Calculated properties

Within rev-vdW-DF2, CHOH adsorbed on Ru(10-15) precovered with 2.4 Me-amd per nm² (1.69 nm² cell, Me-amd: N,N'-dimethylacetamidinate) is found to have a smallest bond length between C of the adsorbate and Ru of the surface of 2.05 Å, a C–H bond length in the adsorbate of 1.11 Å, a C–O bond length in the adsorbate of 1.40 Å and an O–H bond length in the adsorbate of 0.99 Å.